hexagonal Si$_{2}$O$_{3}$F$_{2}$(10$\bar{1}$3) surface (P6mm, hexagonal) by DFT-r2SCAN -> surface formation energy 0.59 J m-2
tetragonal V$_{2}$Ti$_{2}$Zn$_{3}$LiN$_{8}$ (P$\bar{4}$, tetragonal) by DFT-r2SCAN -> bulk modulus K 153 GPa
Ni2O(AsO4) (C2/c) by r2SCAN+U (remark: the magnetic order is undecided) -> largest local moment 1.64 Bohr magnetons, saturation magnetization 0.39 T, absolute DOS spin polarization at E$_{F}$ 100 %, min(E$_{non}$-FM) − E$_{FM}$ 2 meV per magnetic atom
orthorhombic Ni$_{2}$C (Pnnm, orthorhombic) by DFT-r2SCAN -> net magnetization 0.00 μ_B/atom
rhombohedral PtSr$_{2}$PI (R3m, rhombohedral) by r2SCAN+rVV10 -> E$_{form}$ -1.46 eV/atom
orthorhombic PtGe$_{3}$ (Cmcm, orthorhombic) by DFT-r2SCAN -> cell volume per atom 18.3 Å^3/atom
ThTi6N2 (P-421m) by DFT-r2SCAN -> ρ$_{calc}$ 6.38 g/cc, decomposition energy (negative if stable) 17 meV/atom, cohesive energy of the solid 5.80 eV/atom, electronic density of states at the Fermi level N(E$_{F}$) 0.49 per eV per atom
monoclinic Ga$_{2}$Se$_{2}$S (Cc, monoclinic) by r2SCAN+rVV10 -> E$_{form}$ -0.73 eV/atom
Cr2Mn2Al (R-3m), double counting: fixed, bands: pbesol, kelvin: 600 by PBEsol+DMFT at 600 K with a fixed double counting -> magnetic-ion share of the DMFT DOS at the gap edge where that share is smaller (0 if gapless or if a wide band sets the gap) 0.00 %
orthorhombic Ni$_{3}$Nb$_{2}$P$_{4}$ (Cmce, orthorhombic) by r2SCAN+rVV10 -> cell volume per atom 12.7 Å^3/atom
ScMoF6 (Fm-3m) by DFT-r2SCAN -> largest local moment 1.71 Bohr magnetons, saturation magnetization 0.00 T, min(E$_{non}$-FM) − E$_{FM}$ -6 meV per magnetic atom
orthorhombic SiNF (Pca2$_{1}$, orthorhombic), no spin by r2SCAN+rVV10 -> cell volume per atom 11.3 Å^3/atom
Li2Mn2GeO5 (Pnma) by DFT-r2SCAN -> shear modulus G 33 GPa, elastic modulus 87 GPa
MgBe6C2N2 (R-3m) by DFT-HSE06 -> calculated energy gap 2.82 eV
orthorhombic AcS$_{2}$ (Pnma, orthorhombic) by DFT-HSE06 -> calculated energy gap 1.73 eV
tetragonal Zn$_{4}$Pt$_{3}$Rh (P4/mmm, tetragonal) by DFT-r2SCAN -> bulk modulus K 198 GPa
rhombohedral ScSbF$_{6}$ (R$\bar{3}$, rhombohedral) by r2SCAN+rVV10 -> cell volume per atom 15.0 Å^3/atom
tetragonal Nb$_{12}$CrO$_{10}$ (P4/mmm, tetragonal) by DFT-r2SCAN -> bulk modulus K 233 GPa
tetragonal Mn$_{4}$CaC$_{4}$ (I4/m, tetragonal) by DFT-r2SCAN -> largest local moment 1.91 Bohr magnetons, saturation magnetization 0.00 T, absolute DOS spin polarization at E$_{F}$ 0.00 %, min(E$_{non}$-FM) − E$_{FM}$ -5 meV per magnetic atom
tetragonal In$_{2}$RhCo$_{3}$Ti$_{2}$ (P4$_{2}$/mcm, tetragonal) by DFT-r2SCAN -> shear modulus G 81 GPa, elastic modulus 208 GPa
tetragonal Mo$_{2}$BaO$_{7}$ (P4/mmm, tetragonal) by DFT-r2SCAN -> net magnetization 0.00 μ_B/atom
monoclinic Co$_{3}$ZrGe$_{3}$ (P2$_{1}$/m, monoclinic), no spin by DFT-r2SCAN -> ρ$_{calc}$ 7.76 g/cc, cohesive energy of the solid 4.64 eV/atom, electronic density of states at the Fermi level N(E$_{F}$) 0.565 per eV per atom
Ge2Te (Pmmn) by r2SCAN+rVV10 -> ρ$_{calc}$ 5.63 g/cc, decomposition energy (negative if stable) 118 meV/atom, cohesive energy of the solid 3.47 eV/atom, electronic density of states at the Fermi level N(E$_{F}$) 0.12 per eV per atom
orthorhombic V$_{2}$HfMg$_{2}$O$_{6}$ (Pnma, orthorhombic), double counting: following, bands: pbesol, kelvin: 600 by PBEsol+DMFT at 600 K -> magnetic-ion share of the DMFT DOS at the gap edge where that share is smaller (0 if gapless or if a wide band sets the gap) 50 %
orthorhombic ScNiBeO$_{4}$ (Pnma, orthorhombic), double counting: following, bands: pbesol, kelvin: 300 by PBEsol+DMFT at 300 K -> magnetic-ion share of the DMFT DOS at the gap edge where that share is smaller (0 if gapless or if a wide band sets the gap) 0.00 %
cubic ZnCo$_{3}$C (Pm$\bar{3}$m, cubic) by DFT-r2SCAN -> cell volume per atom 10.3 Å^3/atom
orthorhombic AgNi$_{3}$Fe$_{2}$O$_{10}$B$_{2}$ (Pbam, orthorhombic) by DFT-HSE06 -> net magnetization 0.00 μ_B/atom
monoclinic Nb$_{2}$HfO$_{7}$ (C2/c, monoclinic) by r2SCAN+rVV10 -> net magnetization 0.00 μ_B/atom
trigonal MoMgF$_{8}$ (P$\bar{3}$, trigonal) by r2SCAN+rVV10 -> E$_{form}$ -3.01 eV/atom
orthorhombic AlIn$_{2}$FeO$_{6}$ (Pmmn, orthorhombic) by r2SCAN+U -> net magnetization 0.00 μ_B/atom
BaSb2 (P6/mmm) by r2SCAN+rVV10 -> ρ$_{calc}$ 5.86 g/cc, decomposition energy (negative if stable) 119 meV/atom, cohesive energy of the solid 3.37 eV/atom, electronic density of states at the Fermi level N(E$_{F}$) 0.58 per eV per atom
tetragonal AlMnCo$_{2}$ (P4/mmm, tetragonal) by DFT-r2SCAN -> shear modulus G 112 GPa, elastic modulus 276 GPa